Calculated properties

Task: estimate the DFT (r2SCAN) result for SrMn₂Sb₂ [P-3m1, #164] (remark: not the ground state; doubtful: it relaxed to a cell whose proportions differ from the given one's by over 8%).
Answer: density of states within about 0.2 eV of the Fermi level 0.235 states/eV per atom, spin polarisation near the Fermi level -58.51 % and largest spin moment on one atom 4.584 μB

Task: estimate the r2SCAN+rVV10 result for AlSCl [R3m].
Answer: computed band gap 4.1 eV

Q: What does DFT (r2SCAN) give for La₂Mn₂O₃Te₂ [I4/mmm, #139] (-0.8% biaxial strain in the (100) plane)?
A: The computed smallest direct gap is 1.368 eV.

Task: estimate the MACE-MPA-0 (machine-learned potential) result for In₂SbBi [I-42d, #122].
Answer: formation energy 0.0 eV/atom

Task: estimate the DFT (r2SCAN) result for BaRh2O6 [P-31m] (on the lattice of CaRh2O6) (remark: without LO-TO splitting).
Answer: highest zone-center phonon frequency 724 cm-1

Task: estimate the DFT (PBEsol) result for YLuInO₂ [I4mm, #107] (remark: without LO-TO splitting).
Answer: highest zone-center phonon frequency 563 cm-1

Task: estimate the MACE-MPA-0 (machine-learned potential) result for RuAg [Pmma, #51].
Answer: volume 16 Å³/atom

Q: What does rigid-ion Morse (force field) give for Ti₃SnO₈ [Immm, #71] (remark: doubtful: the cell and its end members may not have kept one structure)?
A: The energy of mixing from SnO2 and TiO2 in the P42/mnm structure is 6.838 meV/atom.

Task: estimate the hybrid DFT (HSE06) result for ordered In₀.₆Ga₀.₄P₀.₄As₀.₆ [R3m, #160].
Answer: mean electron effective mass 0.06 m_e

Task: estimate the hybrid DFT (HSE06) result for In₂Al₂NSb₃ [P3m1, #156].
Answer: volume 27 Å³/atom

Task: estimate the DFT (PBEsol) result for LaNiPdAs₂ [I-4m2, #119] (+1% biaxial strain in the (110) plane).
Answer: computed band gap 0.0 eV

Task: estimate the PET-OMat-S (machine-learned potential) result for BaRhCoAs2 [F222].
Answer: volume 21 Å³/atom

Q: What does PET-MAD-S 1.6 (machine-learned potential) give for FrRb₂Ag₃As₂ [R-3m, #166]?
A: The shear modulus (Hill average) is 9.82 GPa, the Young's modulus (Hill average) is 25.75 GPa, the elastic constant C11 is 35.41 GPa, the elastic constant C12 is 14.85 GPa, the elastic constant C13 is 16.70 GPa and the elastic constant C33 is 37.17 GPa.

Task: estimate the hybrid DFT (HSE06) result for CsInBr2 [C2/c].
Answer: computed band gap 3.0 eV

Q: What does DFT (PBEsol) give for CsCaSb [P4/nmm, #129]?
A: The volume is 42 Å³/atom.

Task: estimate the DFT (PBEsol) result for CGe₇ [P3m1, #156].
Answer: elastic constant C33 189.0 GPa, elastic constant C44 45.26 GPa, Poisson's ratio (Hill average) 0.239, Vickers hardness (empirical estimate) 7.414 GPa, longitudinal speed of sound in a polycrystal 5.157 km/s and transverse speed of sound in a polycrystal 3.019 km/s